Relaxed structures from a DFT study of a free-standing (101) film of 6 cation layers cut from tetragonal (P42/nmc) Hf0.5Zr0.5O2; indexed on a 3.6 × 3.6 × 5.2 Å cell, Hf and Zr in alternate planes, 1×2 cell, bare, doped with 2 Y for Hf and 1 O vacancy per 90 Å² cell

They can include metastable forms, forms that only their symmetry keeps from distorting, and reference structures, such as a clean host or a free molecule. Many lattices were held, and may come from another functional. Learned potentials proposed many of the starting structures, and made any amorphous part.

A film (22 Hf, 95 O, 2 Y and 24 Zr atoms), relaxed in r2SCAN+rVV10:
143
Lattice="7.1594 0 0 7.1594 12.5941 0 0 0 30.8" pbc="T T F"
O 3.813 0.18 7
O 6.935 6.488 6.984
O 10.566 6.519 7.014
O 0.158 0.219 7.055
O 5.248 3.72 7.268
O 8.846 3.709 7.28
O 9.055 10.019 7.266
O 12.643 10.022 7.264
Hf 3.47 4.672 7.878
Hf 7.036 4.664 7.887
Zr 5.538 7.735 7.95
Hf 7.268 10.942 7.901
Hf 10.856 10.948 7.908
Zr 5.205 1.409 7.969
Zr 1.601 1.459 7.994
Zr 9.129 7.768 7.965
O 7.261 8.596 8.537
O 10.85 8.625 8.549
O 3.48 2.261 8.58
O 7.044 2.327 8.573
O 5.265 5.859 8.796
O 8.83 5.875 8.775
O 12.622 12.135 8.828
O 9.072 12.155 8.8
O 3.486 4.436 9.926
O 7.084 4.46 9.948
O 7.254 10.725 9.948
O 10.808 10.735 9.973
O 1.688 1.678 10.235
O 5.455 7.998 10.212
O 9.033 8.008 10.201
O 5.295 1.669 10.254
Hf 3.493 2.57 10.799
Hf 7.067 2.594 10.809
Zr 8.974 5.699 10.83
Hf 10.826 8.849 10.823
Hf 7.244 8.852 10.825
Zr 5.399 5.712 10.852
Zr 8.93 11.971 10.853
Zr 12.496 11.988 10.878
O 7.194 6.59 11.423
O 10.761 6.588 11.393
O 7.139 0.218 11.494
O 3.543 0.265 11.471
O 5.311 3.812 11.681
O 8.898 3.805 11.679
O 8.997 10.086 11.724
O 12.585 10.086 11.711
O 3.527 2.39 12.878
O 7.107 2.37 12.872
O 7.201 8.675 12.9
O 10.799 8.665 12.895
O 5.378 5.988 13.153
O 8.984 5.961 13.158
O 12.491 12.211 13.227
O 8.941 12.202 13.255
Hf 3.561 0.545 13.767
Hf 7.135 0.519 13.757
Zr 5.374 3.651 13.775
Zr 8.955 3.665 13.767
Hf 7.182 6.788 13.776
Hf 10.755 6.8 13.781
Zr 8.939 9.937 13.802
Zr 12.529 9.919 13.782
O 7.157 4.554 14.268
O 3.589 4.532 14.356
O 7.143 10.781 14.44
O 10.748 10.721 14.471
O 1.747 1.774 14.628
O 5.331 1.777 14.628
O 8.977 8.042 14.652
O 5.422 8.059 14.689
O 3.573 0.319 15.817
O 7.092 0.354 15.827
O 7.214 6.601 15.834
O 10.757 6.634 15.833
O 5.414 3.939 16.074
O 8.922 3.976 16.053
O 8.92 10.133 16.189
O 12.541 10.132 16.27
Zr 1.796 1.629 16.708
Zr 5.367 1.633 16.733
Hf 3.578 4.731 16.717
Hf 7.17 4.752 16.743
Zr 8.958 7.84 16.708
Hf 7.165 11.103 16.697
Hf 10.723 11.065 16.703
Zr 5.359 7.908 16.76
O 3.565 2.567 17.097
O 7.177 2.511 17.31
O 10.702 8.693 17.445
O 7.196 8.587 17.482
O 8.922 12.318 17.498
O 5.369 5.973 17.553
O 12.48 12.337 17.606
O 9.019 6 17.657
O 3.606 4.572 18.821
O 7.189 4.627 18.812
O 7.213 10.817 18.752
O 10.663 10.894 18.776
O 1.887 1.879 18.991
O 5.289 2.046 18.993
O 5.345 8.047 19.144
O 8.964 7.969 19.386
Zr 5.383 5.78 19.575
Zr 8.889 12.136 19.592
Hf 7.197 2.661 19.684
Hf 7.142 8.988 19.672
Hf 10.736 9.049 19.699
Zr 12.501 12.154 19.687
O 7.099 0.537 19.799
Hf 3.574 2.728 19.82
Zr 8.972 5.782 19.777
O 3.556 0.45 20.293
O 12.516 10.24 20.426
O 8.959 3.848 20.53
O 8.95 10.239 20.521
O 3.754 6.533 20.582
O 7.014 6.595 20.566
O 5.423 4.035 20.693
O 7.171 2.384 21.736
O 8.716 12.44 21.711
O 7.167 8.903 21.772
O 10.706 8.879 21.779
O 3.676 2.496 21.878
O 8.963 5.94 21.98
O 12.585 12.436 21.974
Zr 3.312 0.498 22.492
Zr 10.657 6.943 22.646
Hf 7.275 6.956 22.618
Zr 8.874 10.05 22.578
Y 12.527 10.149 22.616
Zr 5.452 3.597 22.749
Y 8.993 3.735 22.715
Hf 7.141 0.67 22.939
O 3.875 4.882 23.231
O 6.946 4.91 23.209
O 5.395 7.495 23.244
O 10.523 11.136 23.263
O 7.303 11.115 23.445
O 8.913 8.018 23.477
O 1.83 1.502 23.607
O 5.754 1.89 23.816

A film (22 Hf, 95 O, 2 Y and 24 Zr atoms), relaxed in r2SCAN+rVV10:
143
Lattice="7.1594 0 0 7.1594 12.5941 0 0 0 30.8" pbc="T T F"
O 0.186 0.18 6.982
O 3.745 0.191 6.994
O 6.982 6.488 7.035
O 10.502 6.458 6.994
O 5.251 3.7 7.252
O 8.824 3.697 7.252
O 9.046 9.994 7.254
O 12.616 9.985 7.262
Zr 1.605 1.424 7.94
Zr 5.182 1.434 7.947
Hf 3.454 4.625 7.893
Hf 7.037 4.622 7.889
Hf 7.26 10.94 7.872
Hf 10.83 10.942 7.865
Zr 5.535 7.726 7.975
Zr 9.096 7.686 7.959
O 3.461 2.295 8.533
O 7.042 2.284 8.529
O 10.822 8.547 8.56
O 7.251 8.591 8.559
O 5.236 5.833 8.787
O 8.839 5.814 8.811
O 9.035 12.134 8.775
O 12.623 12.142 8.768
O 7.056 4.409 9.939
O 7.215 10.728 9.93
O 10.807 10.713 9.917
O 3.498 4.41 9.956
O 1.691 1.679 10.194
O 5.275 1.681 10.193
O 9.008 7.946 10.23
O 5.446 7.95 10.224
Hf 3.48 2.527 10.809
Hf 7.062 2.532 10.811
Zr 5.372 5.657 10.841
Hf 10.805 8.846 10.786
Hf 7.232 8.861 10.793
Zr 8.908 11.98 10.829
Zr 12.49 11.974 10.824
Zr 8.961 5.66 10.861
O 3.538 0.267 11.385
O 7.118 0.264 11.409
O 7.167 6.504 11.472
O 10.75 6.533 11.456
O 5.313 3.764 11.703
O 8.885 3.765 11.703
O 8.982 10.081 11.663
O 12.556 10.079 11.671
O 3.528 2.347 12.883
O 7.105 2.35 12.885
O 7.192 8.646 12.86
O 10.755 8.661 12.863
O 8.93 12.238 13.145
O 12.484 12.252 13.145
O 5.361 5.89 13.214
O 8.961 5.887 13.229
Hf 7.154 6.794 13.742
Hf 3.548 0.48 13.768
Hf 7.129 0.465 13.762
Zr 5.358 3.604 13.768
Zr 8.932 3.608 13.786
Hf 10.746 6.813 13.753
Zr 8.931 9.931 13.753
Zr 12.511 9.929 13.76
O 7.139 10.825 14.264
O 10.726 10.801 14.343
O 3.573 4.414 14.445
O 7.136 4.458 14.423
O 1.745 1.721 14.644
O 8.955 8.044 14.618
O 5.375 8.052 14.612
O 5.342 1.738 14.668
O 3.542 0.308 15.82
O 7.149 0.286 15.821
O 7.118 6.628 15.81
O 10.766 6.594 15.805
O 8.902 10.24 16.044
O 12.55 10.211 16.066
O 5.372 3.817 16.243
O 8.916 3.818 16.169
Zr 1.777 1.52 16.701
Zr 5.343 1.588 16.74
Hf 3.555 4.745 16.686
Hf 7.157 4.781 16.682
Zr 5.357 7.906 16.716
Zr 8.943 7.905 16.697
Hf 7.152 11.027 16.731
Hf 10.718 11.002 16.703
O 10.716 8.836 17.101
O 7.165 8.782 17.3
O 3.526 2.375 17.422
O 7.174 2.283 17.456
O 8.931 5.998 17.484
O 12.492 12.25 17.54
O 5.341 6.018 17.594
O 8.964 12.268 17.637
O 7.21 4.5 18.737
O 3.511 4.578 18.757
O 7.159 10.895 18.804
O 10.737 10.855 18.805
O 9.03 8.152 18.983
O 5.28 8.31 18.993
O 5.331 1.734 19.121
O 1.792 1.651 19.347
Zr 8.874 5.811 19.576
Zr 12.521 12.063 19.56
Hf 3.564 2.732 19.678
Hf 7.13 2.667 19.66
Zr 5.33 5.839 19.673
Hf 7.186 8.932 19.676
O 7.092 6.806 19.817
Hf 10.722 9.009 19.803
Zr 8.939 12.058 19.761
O 10.696 6.721 20.284
O 5.352 3.926 20.415
O 7 0.29 20.536
O 8.947 3.911 20.486
O 8.945 10.124 20.515
O 3.735 0.228 20.568
O 12.548 10.32 20.679
O 8.719 6.074 21.708
O 7.153 8.681 21.729
O 3.53 2.563 21.755
O 7.165 2.599 21.759
O 10.828 8.759 21.863
O 5.379 6.125 21.976
O 8.943 12.219 21.957
Hf 10.464 6.763 22.446
Zr 8.866 3.762 22.548
Hf 3.47 0.635 22.601
Zr 7.258 0.648 22.632
Y 5.346 3.827 22.606
Zr 12.594 9.884 22.732
Y 8.984 10.011 22.698
Zr 7.127 6.951 22.96
O 5.356 1.191 23.22
O 6.938 11.173 23.21
O 11.023 11.187 23.194
O 3.354 4.831 23.252
O 7.279 4.781 23.442
O 1.779 1.696 23.459
O 9.006 7.772 23.576
O 5.746 8.185 23.818

A film (22 Hf, 95 O, 2 Y and 24 Zr atoms), relaxed in r2SCAN+rVV10:
143
Lattice="7.1594 0 0 7.1594 12.5941 0 0 0 30.9" pbc="T T F"
O 0.159 0.2 7.021
O 3.785 0.172 6.987
O 10.464 6.448 6.99
O 6.996 6.512 7.066
O 5.252 3.719 7.254
O 8.82 3.697 7.27
O 9.045 10.003 7.269
O 12.623 9.979 7.289
Hf 3.457 4.629 7.901
Hf 7.029 4.628 7.902
Hf 7.268 10.945 7.893
Hf 10.83 10.947 7.885
Zr 5.198 1.412 7.953
Zr 1.598 1.454 7.964
Zr 9.088 7.673 7.969
Zr 5.546 7.753 8.001
O 3.472 2.286 8.532
O 7.037 2.308 8.543
O 10.816 8.536 8.578
O 7.258 8.607 8.594
O 5.216 5.848 8.793
O 8.837 5.814 8.834
O 9.057 12.149 8.78
O 12.616 12.136 8.797
O 7.035 4.422 9.947
O 7.237 10.741 9.945
O 10.806 10.709 9.943
O 3.49 4.41 9.967
O 1.69 1.699 10.195
O 5.286 1.685 10.208
O 5.45 7.952 10.247
O 9.003 7.94 10.261
Hf 3.492 2.526 10.812
Hf 7.064 2.548 10.829
Zr 5.362 5.664 10.848
Hf 10.799 8.841 10.803
Hf 7.234 8.877 10.822
Zr 8.925 11.978 10.839
Zr 8.955 5.67 10.878
Zr 12.499 11.983 10.853
O 3.544 0.284 11.38
O 7.138 0.272 11.423
O 7.157 6.489 11.508
O 10.743 6.533 11.482
O 5.3 3.772 11.713
O 8.852 3.775 11.718
O 8.986 10.081 11.684
O 12.587 10.083 11.684
O 3.505 2.36 12.881
O 7.07 2.359 12.906
O 7.202 8.632 12.891
O 10.783 8.665 12.878
O 12.485 12.282 13.141
O 5.342 5.88 13.245
O 8.96 12.245 13.153
O 8.961 5.886 13.268
Hf 3.564 0.505 13.787
Hf 7.151 0.457 13.756
Zr 5.341 3.616 13.776
Zr 8.907 3.625 13.794
Hf 7.137 6.778 13.768
Hf 10.739 6.827 13.79
Zr 8.955 9.948 13.782
Zr 12.546 9.91 13.771
O 7.154 10.846 14.211
O 10.771 10.806 14.362
O 3.552 4.381 14.494
O 7.111 4.469 14.454
O 1.721 1.734 14.64
O 5.388 8.033 14.641
O 9.002 8.064 14.643
O 5.273 1.756 14.691
O 7.123 0.294 15.805
O 7.184 6.638 15.838
O 10.761 6.564 15.847
O 3.48 0.314 15.851
O 8.916 10.323 16.032
O 12.61 10.2 16.065
O 8.871 3.809 16.202
O 5.361 3.823 16.31
Zr 1.727 1.539 16.689
Hf 3.51 4.709 16.719
Hf 7.134 4.801 16.746
Zr 8.992 7.851 16.712
Hf 10.781 10.983 16.665
Zr 5.288 1.597 16.751
Zr 5.41 7.942 16.762
Hf 7.185 11.064 16.791
O 10.737 8.849 17.044
O 7.251 8.801 17.315
O 3.471 2.399 17.436
O 7.126 2.25 17.499
O 12.472 12.24 17.516
O 8.949 5.968 17.564
O 5.433 6.055 17.621
O 8.811 12.333 17.704
O 7.212 4.454 18.819
O 3.585 4.589 18.797
O 10.676 10.898 18.768
O 5.328 8.494 18.943
O 7.057 10.893 18.865
O 9.108 8.127 18.998
O 5.248 1.677 19.1
O 1.755 1.716 19.444
Zr 12.45 12.072 19.548
Hf 7.264 8.91 19.645
Hf 7.029 2.579 19.676
Hf 3.517 2.742 19.74
Zr 5.456 5.68 19.666
Zr 9.001 5.907 19.693
O 7.145 6.804 19.82
Hf 10.752 9.065 19.836
Zr 8.901 12.079 19.785
O 10.912 6.773 20.268
O 5.356 3.773 20.442
O 6.929 0.327 20.545
O 8.897 10.143 20.482
O 3.671 0.242 20.597
O 9.093 4.076 20.647
O 12.287 10.41 20.769
O 7.007 8.749 21.696
O 3.535 2.534 21.821
O 7.254 2.594 21.782
O 5.543 5.918 21.844
O 8.925 6.468 21.79
O 10.627 8.787 21.887
O 8.883 12.222 21.981
Hf 10.954 6.779 22.419
Hf 3.435 0.601 22.645
Y 5.423 3.725 22.643
Zr 7.223 0.642 22.654
Zr 8.97 3.711 22.654
Zr 12.427 9.876 22.727
Y 8.805 10.006 22.722
Zr 7.267 6.975 22.921
O 5.342 1.24 23.244
O 3.47 4.871 23.248
O 6.792 11.184 23.191
O 10.943 11.2 23.274
O 7.404 4.794 23.425
O 1.788 1.665 23.532
O 5.243 7.901 23.516
O 8.416 8.154 23.913

A film (22 Hf, 95 O, 2 Y and 24 Zr atoms), relaxed in r2SCAN+rVV10:
143
Lattice="7.1594 0 0 7.1594 12.5941 0 0 0 30.8" pbc="T T F"
O 0.152 0.194 7.015
O 3.774 0.169 6.984
O 6.937 6.487 7.01
O 10.504 6.481 7.003
O 5.232 3.713 7.249
O 8.816 3.701 7.259
O 9.033 9.992 7.267
O 12.619 9.988 7.268
Zr 5.183 1.412 7.948
Hf 3.445 4.638 7.881
Hf 7.017 4.636 7.885
Hf 7.25 10.939 7.884
Hf 10.83 10.94 7.887
Zr 1.588 1.445 7.959
Zr 5.525 7.726 7.965
Zr 9.099 7.72 7.965
O 3.458 2.276 8.534
O 7.027 2.306 8.534
O 7.24 8.578 8.569
O 10.821 8.574 8.564
O 5.225 5.841 8.792
O 8.808 5.837 8.797
O 9.047 12.144 8.776
O 12.607 12.131 8.793
O 3.466 4.416 9.937
O 7.041 4.426 9.94
O 7.228 10.722 9.934
O 10.794 10.717 9.947
O 1.676 1.689 10.193
O 5.272 1.68 10.204
O 5.432 7.954 10.235
O 9.007 7.958 10.23
Hf 3.475 2.538 10.796
Hf 7.052 2.553 10.808
Zr 5.363 5.679 10.844
Zr 8.946 5.673 10.843
Hf 10.799 8.843 10.808
Hf 7.221 8.854 10.811
Zr 8.912 11.97 10.832
Zr 12.483 11.978 10.85
O 3.53 0.279 11.394
O 7.122 0.256 11.421
O 7.16 6.524 11.471
O 10.732 6.533 11.456
O 5.283 3.781 11.691
O 8.857 3.783 11.697
O 8.977 10.075 11.685
O 12.572 10.08 11.684
O 3.494 2.368 12.869
O 7.068 2.363 12.879
O 7.184 8.641 12.887
O 10.78 8.651 12.878
O 12.476 12.259 13.147
O 5.35 5.906 13.21
O 8.947 5.896 13.238
O 8.935 12.233 13.159
Hf 7.131 0.473 13.74
Hf 3.55 0.51 13.76
Zr 5.337 3.622 13.757
Zr 8.914 3.639 13.776
Hf 7.14 6.783 13.77
Hf 10.732 6.801 13.786
Zr 8.934 9.944 13.772
Zr 12.526 9.905 13.773
O 7.14 10.831 14.27
O 3.558 4.434 14.443
O 7.109 4.478 14.415
O 10.745 10.788 14.363
O 1.711 1.742 14.621
O 8.98 8.054 14.63
O 5.276 1.764 14.654
O 5.383 8.033 14.653
O 3.491 0.312 15.814
O 7.09 0.31 15.792
O 7.179 6.623 15.84
O 10.733 6.579 15.845
O 8.906 10.263 16.049
O 12.572 10.201 16.081
O 5.358 3.84 16.241
O 8.886 3.845 16.151
Zr 1.741 1.558 16.669
Zr 5.314 1.613 16.732
Hf 3.531 4.703 16.73
Hf 7.129 4.769 16.724
Zr 8.983 7.865 16.69
Hf 10.747 11.008 16.659
Hf 7.166 11.072 16.739
Zr 5.387 7.937 16.764
O 10.724 8.85 17.114
O 7.228 8.786 17.321
O 7.154 2.313 17.442
O 3.478 2.418 17.368
O 12.458 12.26 17.512
O 8.95 5.946 17.559
O 5.381 6.065 17.619
O 8.829 12.319 17.618
O 3.647 4.535 18.806
O 7.08 4.451 18.786
O 7.074 10.926 18.845
O 10.652 10.947 18.777
O 5.282 1.752 19.02
O 9.094 8.115 18.987
O 5.326 8.5 18.966
O 1.757 1.689 19.355
Zr 12.448 12.143 19.539
Zr 8.995 5.924 19.616
Hf 7.258 8.909 19.613
Hf 7.078 2.592 19.724
Zr 5.437 5.622 19.668
Zr 8.86 12.073 19.715
Hf 3.529 2.656 19.802
O 7.149 6.792 19.82
Hf 10.738 9.091 19.779
O 10.856 6.744 20.263
O 8.883 10.129 20.445
O 6.913 0.417 20.505
O 5.347 3.708 20.549
O 8.97 4.041 20.46
O 3.71 0.425 20.554
O 12.269 10.472 20.753
O 7 8.748 21.673
O 5.536 5.954 21.803
O 10.633 8.784 21.839
O 8.89 12.236 21.829
O 3.322 2.618 21.911
O 7.368 2.635 21.875
O 8.909 6.202 21.859
Hf 10.974 6.798 22.406
Zr 8.929 4.106 22.495
Hf 3.379 0.614 22.676
Zr 7.271 0.64 22.696
Y 5.401 3.669 22.722
Zr 12.424 9.912 22.685
Y 8.817 10.026 22.673
Zr 7.199 7.008 22.94
O 5.322 1.302 23.173
O 6.807 11.176 23.17
O 10.922 11.199 23.238
O 3.526 4.933 23.293
O 7.298 4.882 23.483
O 5.262 7.917 23.512
O 1.752 1.252 23.731
O 8.498 8.127 23.816

A film (22 Hf, 95 O, 2 Y and 24 Zr atoms), relaxed in r2SCAN+rVV10:
143
Lattice="7.1594 0 0 7.1594 12.5941 0 0 0 31.1" pbc="T T F"
O 3.913 0.121 6.977
O 6.707 6.149 7.051
O 10.753 6.619 7.223
O 7.161 0.352 7.342
O 5.073 3.593 7.441
O 9.235 10.049 7.385
O 12.703 10.314 7.361
O 8.804 3.623 7.619
Zr 5.153 1.33 7.902
Zr 5.558 7.52 8.04
Hf 7.398 10.845 7.97
Hf 6.859 4.508 8.122
Hf 3.412 4.75 8.107
O 7.315 8.559 8.073
Hf 10.972 11.008 8.118
Zr 9.268 7.926 8.158
Zr 1.443 1.535 8.33
O 11.058 8.744 8.711
O 6.829 2.405 8.942
O 8.957 5.99 8.929
O 9.054 12.164 8.884
O 3.467 1.919 8.958
O 5.236 5.712 9.047
O 12.418 12.303 9.17
O 7.337 10.573 9.955
O 3.354 4.259 10.081
O 7.193 4.601 10.189
O 9.056 8.297 10.247
O 5.712 7.983 10.269
O 10.697 10.769 10.273
O 1.477 1.583 10.498
Hf 11.019 8.801 10.914
Zr 8.821 11.905 10.924
O 5.263 1.642 10.993
Hf 3.35 2.438 11.029
Zr 9.088 5.635 10.99
Hf 6.976 2.735 11.119
Zr 5.6 5.863 11.14
O 10.851 6.653 11.201
Hf 7.333 8.919 11.224
Zr 12.297 12.093 11.181
O 7.422 6.739 11.683
O 3.279 0.296 11.824
O 12.631 10.056 11.824
O 8.873 3.757 11.928
O 7.08 12.444 11.898
O 5.457 4.007 11.971
O 8.815 10.186 12.108
O 10.869 8.606 12.979
O 7.071 2.237 13.136
O 3.604 2.52 13.14
O 9.219 5.982 13.308
O 5.447 6.312 13.275
O 7.1 8.723 13.29
O 12.257 12.124 13.493
Zr 12.39 9.884 13.915
O 8.867 12.188 13.905
Hf 6.943 0.395 14.004
Zr 5.483 3.578 14.029
Zr 9.133 3.788 14.045
Hf 7.385 6.748 13.972
Hf 3.437 0.674 14.087
O 7.239 4.622 14.213
Hf 10.876 6.901 14.19
Zr 8.756 10.042 14.169
O 3.793 4.666 14.634
O 6.902 10.824 14.814
O 5.293 1.716 14.901
O 9.019 8.035 14.853
O 10.673 10.453 14.896
O 1.921 1.953 14.954
O 5.212 8.186 15.102
O 7.234 6.586 16.006
O 3.541 0.229 16.113
O 7.149 0.469 16.107
O 8.995 4.238 16.242
O 10.691 6.669 16.246
O 5.597 3.947 16.278
O 8.721 10.094 16.491
Zr 8.845 7.846 16.933
O 12.475 10.134 16.902
Zr 1.877 1.584 16.99
Zr 5.498 1.714 17.048
Hf 3.753 4.711 16.951
Hf 10.569 10.981 16.993
Hf 7.04 11.22 17.049
Zr 5.225 7.986 17.147
O 3.636 2.608 17.223
Hf 7.282 4.838 17.163
O 7.323 2.614 17.601
O 5.424 5.959 17.83
O 10.523 8.739 17.811
O 8.888 12.292 17.798
O 7.134 8.427 17.899
O 12.606 12.464 17.944
O 8.805 6.118 18.062
O 3.57 4.615 19.048
O 7.237 10.787 19.097
O 10.68 10.971 19.098
O 1.992 1.889 19.246
O 5.351 2.237 19.222
O 7.153 4.628 19.227
O 5.217 8.043 19.468
Zr 5.33 5.789 19.881
O 8.923 8.004 19.911
Zr 8.936 12.175 19.914
O 7.113 0.572 20.05
Hf 7.319 2.653 19.965
Hf 7.05 8.949 19.996
Zr 12.527 12.138 20.01
Zr 8.935 5.831 20.128
Hf 10.654 9.118 20.057
Hf 3.652 2.793 20.183
O 3.635 0.526 20.595
O 12.497 10.23 20.75
O 9.009 3.844 20.842
O 3.716 6.496 20.942
O 6.93 6.641 20.902
O 9.022 10.341 20.919
O 5.249 4.112 21.064
O 1.568 0.049 21.957
O 7.131 2.451 22.027
O 7.157 8.935 22.118
O 10.714 8.882 22.143
O 3.666 2.519 22.244
O 8.906 5.945 22.317
O 12.611 12.437 22.27
Zr 3.314 0.542 22.818
Zr 8.892 9.998 22.944
Y 12.534 10.192 22.941
Y 8.966 3.752 23.043
Zr 10.637 6.927 22.98
Hf 7.231 6.972 22.951
Zr 5.418 3.628 23.095
Hf 7.154 0.714 23.24
O 3.825 4.896 23.603
O 6.909 4.931 23.553
O 5.368 7.489 23.598
O 10.51 11.177 23.572
O 7.351 11.171 23.73
O 8.891 8.017 23.821
O 1.812 1.535 23.954
O 5.741 1.9 24.123

A film (22 Hf, 95 O, 2 Y and 24 Zr atoms), relaxed in r2SCAN+rVV10:
143
Lattice="7.1594 0 0 7.1594 12.5941 0 0 0 30.7" pbc="T T F"
O 0.143 0.2 7.048
O 3.782 0.166 7.004
O 6.987 6.493 7.045
O 10.525 6.466 7.013
O 5.256 3.707 7.271
O 8.835 3.691 7.287
O 9.042 10.001 7.274
O 12.628 9.985 7.29
Hf 3.47 4.633 7.904
Hf 7.039 4.633 7.907
Hf 7.262 10.932 7.905
Hf 10.833 10.934 7.905
Zr 1.598 1.443 7.989
Zr 5.2 1.398 7.967
Zr 5.543 7.734 7.991
Zr 9.106 7.698 7.972
O 3.475 2.266 8.564
O 7.038 2.304 8.569
O 7.263 8.59 8.582
O 10.828 8.567 8.567
O 5.256 5.837 8.804
O 8.853 5.829 8.819
O 9.048 12.137 8.797
O 12.6 12.124 8.819
O 3.509 4.41 9.963
O 7.084 4.426 9.96
O 7.219 10.724 9.954
O 10.789 10.708 9.967
O 1.687 1.675 10.223
O 5.288 1.664 10.237
O 5.449 7.967 10.233
O 9.02 7.956 10.248
Hf 3.489 2.528 10.819
Hf 7.059 2.554 10.831
Hf 10.813 8.832 10.819
Hf 7.242 8.853 10.831
Zr 5.389 5.666 10.858
Zr 8.976 5.672 10.869
Zr 8.911 11.967 10.855
Zr 12.482 11.974 10.869
O 3.53 0.265 11.426
O 7.122 0.24 11.468
O 7.178 6.535 11.468
O 10.771 6.544 11.456
O 5.342 3.781 11.713
O 8.908 3.769 11.709
O 8.951 10.083 11.711
O 12.56 10.071 11.707
O 3.572 2.357 12.89
O 7.119 2.355 12.903
O 7.186 8.648 12.909
O 10.727 8.659 12.885
O 5.376 5.9 13.225
O 8.978 5.916 13.199
O 8.937 12.217 13.207
O 12.47 12.229 13.19
Hf 3.538 0.508 13.796
Hf 7.125 0.471 13.768
Zr 5.39 3.631 13.803
Zr 8.959 3.626 13.778
Hf 7.18 6.772 13.766
Hf 10.758 6.802 13.786
Zr 8.911 9.926 13.801
Zr 12.502 9.935 13.78
O 7.115 10.827 14.336
O 3.577 4.448 14.429
O 7.191 4.496 14.397
O 10.719 10.753 14.433
O 1.802 1.762 14.646
O 5.327 8.054 14.624
O 5.37 1.729 14.667
O 8.949 8.022 14.661
O 3.555 0.303 15.846
O 7.218 0.326 15.83
O 7.092 6.626 15.816
O 10.756 6.572 15.85
O 5.418 3.889 16.132
O 8.848 10.199 16.112
O 8.936 3.846 16.212
O 12.56 10.163 16.169
Zr 1.846 1.603 16.727
Zr 5.401 1.581 16.715
Hf 3.601 4.69 16.731
Zr 5.284 7.895 16.691
Zr 8.897 7.881 16.72
Hf 10.701 10.98 16.72
Hf 7.177 4.786 16.762
Hf 7.126 11.097 16.771
O 10.658 8.812 17.122
O 3.654 2.477 17.297
O 7.167 2.396 17.434
O 7.108 8.679 17.444
O 5.373 5.979 17.579
O 8.851 6.028 17.565
O 8.979 12.268 17.579
O 12.59 12.315 17.561
O 3.558 4.602 18.822
O 10.752 10.846 18.816
O 7.051 4.551 18.894
O 7.282 10.854 18.899
O 1.902 1.792 19.016
O 5.142 8.111 18.991
O 8.943 8.231 19.248
O 5.406 1.863 19.328
Zr 5.251 5.878 19.603
Hf 6.973 8.91 19.608
Zr 9.044 12.133 19.612
Hf 7.305 2.641 19.681
Y 8.831 5.839 19.772
Y 12.579 12.13 19.762
Zr 3.63 2.752 19.88
Zr 10.683 9.042 19.988
O 6.846 6.863 20.486
O 0.307 0.427 20.604
O 3.414 0.486 20.654
O 8.942 3.729 20.652
O 10.762 6.731 20.652
O 12.573 10.023 20.654
O 5.157 4.256 20.792
O 9.4 10.562 20.912
O 7.555 8.972 21.619
O 6.911 2.625 21.735
O 3.739 2.624 21.959
O 12.571 12.251 22.035
O 8.686 5.894 22.122
O 10.879 8.81 22.132
Hf 7.133 7.265 22.642
Hf 3.755 0.708 22.719
Hf 7.053 0.749 22.668
Zr 8.843 3.677 22.71
Hf 10.491 6.715 22.694
Zr 12.495 10.192 22.701
Zr 5.368 3.893 22.783
O 5.386 6.149 22.798
Zr 9.011 9.973 22.826
O 1.786 1.454 23.216
O 7.512 11.32 23.205
O 3.385 4.702 23.431
O 10.66 11.218 23.382
O 5.388 1.607 23.634
O 8.966 7.966 23.591
O 7.192 4.19 23.684
O 6.064 8.683 23.696
